Simulation summary

gaseous HfCp2(OH), name: bis(cyclopentadienyl)(hydroxo)hafnium by binary-encounter-Bethe (BEB) theory on Hartree-Fock orbitals with an ωB97M-V threshold (remark: not checked against measurements; Hartree-Fock's electronic state may differ from DFT's) → total electron-impact ionization cross section Q_ion(50 eV) 26.6 Å², total electron-impact ionization cross section Q_ion(70 eV) 28.0 Å², total electron-impact ionization cross section Q_ion(100 eV) 27.2 Å², total electron-impact ionization cross section Q_ion(200 eV) 21.6 Å², total electron-impact ionization cross section Q_ion(500 eV) 12.7 Å², total electron-impact ionization cross section Q_ion(1000 eV) 7.69 Å²
gaseous W(OMe), name: methoxotungsten by binary-encounter-Bethe (BEB) theory on Hartree-Fock orbitals with an ωB97M-V threshold (remark: not checked against measurements; Hartree-Fock's electronic state may differ from DFT's; a ground state's spin is unsure) → total electron-impact ionization cross section Q_ion(50 eV) 9.52 Å², total electron-impact ionization cross section Q_ion(70 eV) 9.83 Å², total electron-impact ionization cross section Q_ion(100 eV) 9.47 Å², total electron-impact ionization cross section Q_ion(200 eV) 7.51 Å², total electron-impact ionization cross section Q_ion(500 eV) 4.44 Å², total electron-impact ionization cross section Q_ion(1000 eV) 2.71 Å²
gaseous CaF, name: calcium monofluoride by binary-encounter-Bethe (BEB) theory on Hartree-Fock orbitals with an ωB97M-V threshold (remark: not checked against measurements) → total electron-impact ionization cross section Q_ion(50 eV) 5.22 Å², total electron-impact ionization cross section Q_ion(70 eV) 5.00 Å², total electron-impact ionization cross section Q_ion(100 eV) 4.57 Å², total electron-impact ionization cross section Q_ion(200 eV) 3.46 Å², total electron-impact ionization cross section Q_ion(500 eV) 2.01 Å², total electron-impact ionization cross section Q_ion(1000 eV) 1.22 Å²
gaseous CH2NHMe, name: methylaminomethyl radical by binary-encounter-Bethe (BEB) theory on Hartree-Fock orbitals with an ωB97M-V threshold (remark: not checked against measurements) → total electron-impact ionization cross section Q_ion(50 eV) 7.53 Å², total electron-impact ionization cross section Q_ion(70 eV) 8.02 Å², total electron-impact ionization cross section Q_ion(100 eV) 7.83 Å², total electron-impact ionization cross section Q_ion(200 eV) 6.24 Å², total electron-impact ionization cross section Q_ion(500 eV) 3.66 Å², total electron-impact ionization cross section Q_ion(1000 eV) 2.22 Å²
gaseous Zn(nPr), name: propylzinc by binary-encounter-Bethe (BEB) theory on Hartree-Fock orbitals with an ωB97M-V threshold (remark: not checked against measurements) → total electron-impact ionization cross section Q_ion(50 eV) 11.0 Å², total electron-impact ionization cross section Q_ion(70 eV) 11.5 Å², total electron-impact ionization cross section Q_ion(100 eV) 11.2 Å², total electron-impact ionization cross section Q_ion(200 eV) 9.00 Å², total electron-impact ionization cross section Q_ion(500 eV) 5.52 Å², total electron-impact ionization cross section Q_ion(1000 eV) 3.45 Å²
gaseous BiI2, name: bismuth diiodide by binary-encounter-Bethe (BEB) theory on Hartree-Fock orbitals with an ωB97M-V threshold (remark: not checked against measurements) → total electron-impact ionization cross section Q_ion(50 eV) 15.6 Å², total electron-impact ionization cross section Q_ion(70 eV) 15.1 Å², total electron-impact ionization cross section Q_ion(100 eV) 13.6 Å², total electron-impact ionization cross section Q_ion(200 eV) 9.65 Å², total electron-impact ionization cross section Q_ion(500 eV) 5.20 Å², total electron-impact ionization cross section Q_ion(1000 eV) 3.04 Å²
gaseous Co(SiH3)(CO)3, name: tricarbonyl(silyl)cobalt by binary-encounter-Bethe (BEB) theory on Hartree-Fock orbitals with an ωB97M-V threshold (remark: not checked against measurements; its ionization threshold is unsure; Hartree-Fock's electronic state may differ from DFT's) → total electron-impact ionization cross section Q_ion(50 eV) 12.2 Å², total electron-impact ionization cross section Q_ion(70 eV) 13.6 Å², total electron-impact ionization cross section Q_ion(100 eV) 14.0 Å², total electron-impact ionization cross section Q_ion(200 eV) 12.3 Å², total electron-impact ionization cross section Q_ion(500 eV) 7.86 Å², total electron-impact ionization cross section Q_ion(1000 eV) 4.95 Å²
gaseous Sc(NH2)2, name: diamidoscandium by binary-encounter-Bethe (BEB) theory on Hartree-Fock orbitals with an ωB97M-V threshold (remark: not checked against measurements; Hartree-Fock's electronic state may differ from DFT's) → total electron-impact ionization cross section Q_ion(50 eV) 9.43 Å², total electron-impact ionization cross section Q_ion(70 eV) 9.68 Å², total electron-impact ionization cross section Q_ion(100 eV) 9.28 Å², total electron-impact ionization cross section Q_ion(200 eV) 7.30 Å², total electron-impact ionization cross section Q_ion(500 eV) 4.28 Å², total electron-impact ionization cross section Q_ion(1000 eV) 2.60 Å²
gaseous BiI, name: bismuth monoiodide by binary-encounter-Bethe (BEB) theory on Hartree-Fock orbitals with an ωB97M-V threshold (remark: not checked against measurements) → total electron-impact ionization cross section Q_ion(50 eV) 11.1 Å², total electron-impact ionization cross section Q_ion(70 eV) 10.5 Å², total electron-impact ionization cross section Q_ion(100 eV) 9.39 Å², total electron-impact ionization cross section Q_ion(200 eV) 6.59 Å², total electron-impact ionization cross section Q_ion(500 eV) 3.52 Å², total electron-impact ionization cross section Q_ion(1000 eV) 2.05 Å²
gaseous Si(NEtMe)(OMe)2, name: (ethylmethylamido)dimethoxosilicon by binary-encounter-Bethe (BEB) theory on Hartree-Fock orbitals with an ωB97M-V threshold (remark: not checked against measurements) → total electron-impact ionization cross section Q_ion(50 eV) 19.5 Å², total electron-impact ionization cross section Q_ion(70 eV) 21.1 Å², total electron-impact ionization cross section Q_ion(100 eV) 20.9 Å², total electron-impact ionization cross section Q_ion(200 eV) 16.9 Å², total electron-impact ionization cross section Q_ion(500 eV) 10.1 Å², total electron-impact ionization cross section Q_ion(1000 eV) 6.14 Å²
gaseous SnHMe2, name: hydridodimethyltin by binary-encounter-Bethe (BEB) theory on Hartree-Fock orbitals with an ωB97M-V threshold (remark: not checked against measurements) → total electron-impact ionization cross section Q_ion(50 eV) 10.6 Å², total electron-impact ionization cross section Q_ion(70 eV) 10.7 Å², total electron-impact ionization cross section Q_ion(100 eV) 10.0 Å², total electron-impact ionization cross section Q_ion(200 eV) 7.56 Å², total electron-impact ionization cross section Q_ion(500 eV) 4.25 Å², total electron-impact ionization cross section Q_ion(1000 eV) 2.53 Å²
gaseous V(NEtMe), name: (ethylmethylamido)vanadium by binary-encounter-Bethe (BEB) theory on Hartree-Fock orbitals with an ωB97M-V threshold (remark: not checked against measurements; Hartree-Fock's electronic state may differ from DFT's) → total electron-impact ionization cross section Q_ion(50 eV) 14.1 Å², total electron-impact ionization cross section Q_ion(70 eV) 14.7 Å², total electron-impact ionization cross section Q_ion(100 eV) 14.2 Å², total electron-impact ionization cross section Q_ion(200 eV) 11.3 Å², total electron-impact ionization cross section Q_ion(500 eV) 6.71 Å², total electron-impact ionization cross section Q_ion(1000 eV) 4.09 Å²
gaseous TaI, name: tantalum monoiodide by binary-encounter-Bethe (BEB) theory on Hartree-Fock orbitals with an ωB97M-V threshold (remark: not checked against measurements; Hartree-Fock's electronic state may differ from DFT's; a ground state's spin is unsure) → total electron-impact ionization cross section Q_ion(50 eV) 11.8 Å², total electron-impact ionization cross section Q_ion(70 eV) 11.5 Å², total electron-impact ionization cross section Q_ion(100 eV) 10.5 Å², total electron-impact ionization cross section Q_ion(200 eV) 7.64 Å², total electron-impact ionization cross section Q_ion(500 eV) 4.23 Å², total electron-impact ionization cross section Q_ion(1000 eV) 2.51 Å²
gaseous W(C6H6), name: (benzene)tungsten by binary-encounter-Bethe (BEB) theory on Hartree-Fock orbitals with an ωB97M-V threshold (remark: not checked against measurements; Hartree-Fock's electronic state may differ from DFT's; a ground state's spin is unsure) → total electron-impact ionization cross section Q_ion(50 eV) 19.3 Å², total electron-impact ionization cross section Q_ion(70 eV) 19.7 Å², total electron-impact ionization cross section Q_ion(100 eV) 18.7 Å², total electron-impact ionization cross section Q_ion(200 eV) 14.5 Å², total electron-impact ionization cross section Q_ion(500 eV) 8.41 Å², total electron-impact ionization cross section Q_ion(1000 eV) 5.07 Å²
gaseous Rh(Me-amd)2, name: bis(N,N'-dimethylacetamidinato)rhodium by binary-encounter-Bethe (BEB) theory on Hartree-Fock orbitals with an ωB97M-V threshold (remark: not checked against measurements; Hartree-Fock's electronic state may differ from DFT's) → total electron-impact ionization cross section Q_ion(50 eV) 32.0 Å², total electron-impact ionization cross section Q_ion(70 eV) 34.2 Å², total electron-impact ionization cross section Q_ion(100 eV) 33.7 Å², total electron-impact ionization cross section Q_ion(200 eV) 27.2 Å², total electron-impact ionization cross section Q_ion(500 eV) 16.2 Å², total electron-impact ionization cross section Q_ion(1000 eV) 9.86 Å²
gaseous Ru(CO)3(tBu-dad), name: tricarbonyl(1,4-di-tert-butyl-1,4-diazabutadiene)ruthenium by binary-encounter-Bethe (BEB) theory on Hartree-Fock orbitals with an ωB97M-V threshold (remark: not checked against measurements; Hartree-Fock's electronic state may differ from DFT's) → total electron-impact ionization cross section Q_ion(50 eV) 36.7 Å², total electron-impact ionization cross section Q_ion(70 eV) 40.0 Å², total electron-impact ionization cross section Q_ion(100 eV) 39.8 Å², total electron-impact ionization cross section Q_ion(200 eV) 32.7 Å², total electron-impact ionization cross section Q_ion(500 eV) 19.7 Å², total electron-impact ionization cross section Q_ion(1000 eV) 12.0 Å²
gaseous HfCl(OH)2, name: chlorodihydroxohafnium by binary-encounter-Bethe (BEB) theory on Hartree-Fock orbitals with an ωB97M-V threshold (remark: not checked against measurements; Hartree-Fock's electronic state may differ from DFT's) → total electron-impact ionization cross section Q_ion(50 eV) 10.2 Å², total electron-impact ionization cross section Q_ion(70 eV) 10.9 Å², total electron-impact ionization cross section Q_ion(100 eV) 10.7 Å², total electron-impact ionization cross section Q_ion(200 eV) 8.66 Å², total electron-impact ionization cross section Q_ion(500 eV) 5.20 Å², total electron-impact ionization cross section Q_ion(1000 eV) 3.18 Å²
gaseous Mg(NMe2)2, name: bis(dimethylamido)magnesium by binary-encounter-Bethe (BEB) theory on Hartree-Fock orbitals with an ωB97M-V threshold (remark: not checked against measurements) → total electron-impact ionization cross section Q_ion(50 eV) 18.5 Å², total electron-impact ionization cross section Q_ion(70 eV) 19.4 Å², total electron-impact ionization cross section Q_ion(100 eV) 18.7 Å², total electron-impact ionization cross section Q_ion(200 eV) 14.6 Å², total electron-impact ionization cross section Q_ion(500 eV) 8.48 Å², total electron-impact ionization cross section Q_ion(1000 eV) 5.11 Å²
gaseous Al(NH3), name: amminealuminium by binary-encounter-Bethe (BEB) theory on Hartree-Fock orbitals with an ωB97M-V threshold (remark: not checked against measurements; a structure keeps a stray imaginary mode) → total electron-impact ionization cross section Q_ion(50 eV) 9.31 Å², total electron-impact ionization cross section Q_ion(70 eV) 8.68 Å², total electron-impact ionization cross section Q_ion(100 eV) 7.67 Å², total electron-impact ionization cross section Q_ion(200 eV) 5.40 Å², total electron-impact ionization cross section Q_ion(500 eV) 2.93 Å², total electron-impact ionization cross section Q_ion(1000 eV) 1.72 Å²
gaseous Ru(C6H6)(chd), name: (benzene)(1,3-cyclohexadiene)ruthenium by binary-encounter-Bethe (BEB) theory on Hartree-Fock orbitals with an ωB97M-V threshold (remark: not checked against measurements; Hartree-Fock's electronic state may differ from DFT's) → total electron-impact ionization cross section Q_ion(50 eV) 31.5 Å², total electron-impact ionization cross section Q_ion(70 eV) 33.2 Å², total electron-impact ionization cross section Q_ion(100 eV) 32.3 Å², total electron-impact ionization cross section Q_ion(200 eV) 25.6 Å², total electron-impact ionization cross section Q_ion(500 eV) 15.1 Å², total electron-impact ionization cross section Q_ion(1000 eV) 9.15 Å²
gaseous InH(NH2), name: amidohydridoindium by binary-encounter-Bethe (BEB) theory on Hartree-Fock orbitals with an ωB97M-V threshold (remark: not checked against measurements) → total electron-impact ionization cross section Q_ion(50 eV) 6.99 Å², total electron-impact ionization cross section Q_ion(70 eV) 7.33 Å², total electron-impact ionization cross section Q_ion(100 eV) 7.13 Å², total electron-impact ionization cross section Q_ion(200 eV) 5.81 Å², total electron-impact ionization cross section Q_ion(500 eV) 3.56 Å², total electron-impact ionization cross section Q_ion(1000 eV) 2.21 Å²
gaseous P(OH)2, name: dihydroxophosphorus by binary-encounter-Bethe (BEB) theory on Hartree-Fock orbitals with an ωB97M-V threshold (remark: not checked against measurements) → total electron-impact ionization cross section Q_ion(50 eV) 6.13 Å², total electron-impact ionization cross section Q_ion(70 eV) 6.64 Å², total electron-impact ionization cross section Q_ion(100 eV) 6.60 Å², total electron-impact ionization cross section Q_ion(200 eV) 5.43 Å², total electron-impact ionization cross section Q_ion(500 eV) 3.28 Å², total electron-impact ionization cross section Q_ion(1000 eV) 2.01 Å²
gaseous Ge(OEt), name: ethoxogermanium by binary-encounter-Bethe (BEB) theory on Hartree-Fock orbitals with an ωB97M-V threshold (remark: not checked against measurements) → total electron-impact ionization cross section Q_ion(50 eV) 10.1 Å², total electron-impact ionization cross section Q_ion(70 eV) 10.5 Å², total electron-impact ionization cross section Q_ion(100 eV) 10.1 Å², total electron-impact ionization cross section Q_ion(200 eV) 7.94 Å², total electron-impact ionization cross section Q_ion(500 eV) 4.62 Å², total electron-impact ionization cross section Q_ion(1000 eV) 2.79 Å²
gaseous Fe(iPr-amd), name: (N,N'-diisopropylacetamidinato)iron by binary-encounter-Bethe (BEB) theory on Hartree-Fock orbitals with an ωB97M-V threshold (remark: not checked against measurements; Hartree-Fock's electronic state may differ from DFT's; a ground state's spin is unsure) → total electron-impact ionization cross section Q_ion(50 eV) 25.4 Å², total electron-impact ionization cross section Q_ion(70 eV) 27.1 Å², total electron-impact ionization cross section Q_ion(100 eV) 26.6 Å², total electron-impact ionization cross section Q_ion(200 eV) 21.5 Å², total electron-impact ionization cross section Q_ion(500 eV) 12.9 Å², total electron-impact ionization cross section Q_ion(1000 eV) 7.92 Å²
gaseous Mo(C6H6)(CO)2, name: (benzene)dicarbonylmolybdenum by binary-encounter-Bethe (BEB) theory on Hartree-Fock orbitals with an ωB97M-V threshold (remark: not checked against measurements; Hartree-Fock's electronic state may differ from DFT's) → total electron-impact ionization cross section Q_ion(50 eV) 22.3 Å², total electron-impact ionization cross section Q_ion(70 eV) 23.7 Å², total electron-impact ionization cross section Q_ion(100 eV) 23.3 Å², total electron-impact ionization cross section Q_ion(200 eV) 18.8 Å², total electron-impact ionization cross section Q_ion(500 eV) 11.2 Å², total electron-impact ionization cross section Q_ion(1000 eV) 6.86 Å²
gaseous Ta(NtBu)H, name: (tert-butylimido)hydridotantalum by binary-encounter-Bethe (BEB) theory on Hartree-Fock orbitals with an ωB97M-V threshold (remark: not checked against measurements; Hartree-Fock's electronic state may differ from DFT's; a ground state's spin is unsure; spin-contaminated; lacks the spin-orbit correction) → total electron-impact ionization cross section Q_ion(50 eV) 18.4 Å², total electron-impact ionization cross section Q_ion(70 eV) 19.1 Å², total electron-impact ionization cross section Q_ion(100 eV) 18.3 Å², total electron-impact ionization cross section Q_ion(200 eV) 14.2 Å², total electron-impact ionization cross section Q_ion(500 eV) 8.26 Å², total electron-impact ionization cross section Q_ion(1000 eV) 4.99 Å²
gaseous ZrCl2(NEtMe), name: dichloro(ethylmethylamido)zirconium by binary-encounter-Bethe (BEB) theory on Hartree-Fock orbitals with an ωB97M-V threshold (remark: not checked against measurements; Hartree-Fock's electronic state may differ from DFT's) → total electron-impact ionization cross section Q_ion(50 eV) 19.3 Å², total electron-impact ionization cross section Q_ion(70 eV) 20.4 Å², total electron-impact ionization cross section Q_ion(100 eV) 19.8 Å², total electron-impact ionization cross section Q_ion(200 eV) 15.6 Å², total electron-impact ionization cross section Q_ion(500 eV) 9.09 Å², total electron-impact ionization cross section Q_ion(1000 eV) 5.49 Å²
gaseous InMe(AsH3), name: (arsine)(methyl)indium by binary-encounter-Bethe (BEB) theory on Hartree-Fock orbitals with an ωB97M-V threshold (remark: not checked against measurements) → total electron-impact ionization cross section Q_ion(50 eV) 12.9 Å², total electron-impact ionization cross section Q_ion(70 eV) 13.0 Å², total electron-impact ionization cross section Q_ion(100 eV) 12.3 Å², total electron-impact ionization cross section Q_ion(200 eV) 9.45 Å², total electron-impact ionization cross section Q_ion(500 eV) 5.50 Å², total electron-impact ionization cross section Q_ion(1000 eV) 3.34 Å²
gaseous BH(PH3), name: hydrido(phosphine)boron by binary-encounter-Bethe (BEB) theory on Hartree-Fock orbitals with an ωB97M-V threshold (remark: not checked against measurements) → total electron-impact ionization cross section Q_ion(50 eV) 7.42 Å², total electron-impact ionization cross section Q_ion(70 eV) 7.44 Å², total electron-impact ionization cross section Q_ion(100 eV) 6.89 Å², total electron-impact ionization cross section Q_ion(200 eV) 5.10 Å², total electron-impact ionization cross section Q_ion(500 eV) 2.83 Å², total electron-impact ionization cross section Q_ion(1000 eV) 1.68 Å²
gaseous MoO(OEt), name: ethoxooxomolybdenum by binary-encounter-Bethe (BEB) theory on Hartree-Fock orbitals with an ωB97M-V threshold (remark: not checked against measurements; Hartree-Fock's electronic state may differ from DFT's) → total electron-impact ionization cross section Q_ion(50 eV) 11.3 Å², total electron-impact ionization cross section Q_ion(70 eV) 12.2 Å², total electron-impact ionization cross section Q_ion(100 eV) 12.2 Å², total electron-impact ionization cross section Q_ion(200 eV) 10.1 Å², total electron-impact ionization cross section Q_ion(500 eV) 6.17 Å², total electron-impact ionization cross section Q_ion(1000 eV) 3.80 Å²
gaseous Mo(NH2)4, name: tetraamidomolybdenum by binary-encounter-Bethe (BEB) theory on Hartree-Fock orbitals with an ωB97M-V threshold (remark: not checked against measurements; Hartree-Fock's electronic state may differ from DFT's) → total electron-impact ionization cross section Q_ion(50 eV) 15.7 Å², total electron-impact ionization cross section Q_ion(70 eV) 16.6 Å², total electron-impact ionization cross section Q_ion(100 eV) 16.2 Å², total electron-impact ionization cross section Q_ion(200 eV) 13.0 Å², total electron-impact ionization cross section Q_ion(500 eV) 7.73 Å², total electron-impact ionization cross section Q_ion(1000 eV) 4.71 Å²
gaseous GaMe(SH), name: methyl(sulfanyl)gallium by binary-encounter-Bethe (BEB) theory on Hartree-Fock orbitals with an ωB97M-V threshold (remark: not checked against measurements) → total electron-impact ionization cross section Q_ion(50 eV) 10.1 Å², total electron-impact ionization cross section Q_ion(70 eV) 10.3 Å², total electron-impact ionization cross section Q_ion(100 eV) 9.78 Å², total electron-impact ionization cross section Q_ion(200 eV) 7.59 Å², total electron-impact ionization cross section Q_ion(500 eV) 4.51 Å², total electron-impact ionization cross section Q_ion(1000 eV) 2.78 Å²